Computed values

Ga_As substitutional defect near the Al2O3/In0.5Ga0.5As(110) interface, interface 2 (Al2O3 at the lower (110) face of In0.5Ga0.5As), 9.1 Å into In0.5Ga0.5As, bonded to 2 Ga + 2 In by r²SCAN (remark: one site in one model; the same calculation in HSE06 missed its lab check) => ε(0/-1) − E_VBM, In0.5Ga0.5As 0.18 eV